First-principles data

O1 Zn1, phosphorus-for-oxygen substitution (P_O), charge -1, C3v symmetry by RPBE at r²SCAN's lattice => average distance between the defect P atom and 4 neighboring Zn atoms 2.210 angstrom
elementary step HCOOH* ⟶ COOH* + H* on a Ru(0001) surface precovered with 4-isopropyltoluene at 0.6 nm⁻², 1.59 nm² cell, cymene: p-cymene by harmonic transition-state theory on r²SCAN+rVV10//rev-vdW-DF2 (remark: the same calculation in rev-vdW-DF2 missed its lab check on clean surfaces' barriers) => log₁₀ of the forward rate constant k_f (s⁻¹) at 200 °C 12.2, log₁₀ of the forward rate constant k_f (s⁻¹) at 300 °C 12.2, log₁₀ of the forward rate constant k_f (s⁻¹) at 400 °C 12.2, log10 of the reverse reaction rate per site in s⁻¹ at unit coverages and 300 °C 3.2